Calculated properties

## amorphous SiO2 with 4.1 OH per nm², MoF6 adsorbed on a full inhibitor layer of bis(dimethylamino)dimethylsilane (bound by SiMe2(NMe2)2 + H* → SiC4H12N* + C2H7N; 2.1 per nm²), less one molecule per cell,, 1.45 nm² cell
HSE06-D3(BJ)//r2SCAN+rVV10 results
remark: not checked against measurements; its electronic state is in doubt; one patch of a glass that a learned potential made; the reference layer relaxed to a lower form; the slab has a lower form
adsorption energy for molecular (undissociated) adsorption, negative if favorable: -0.40 eV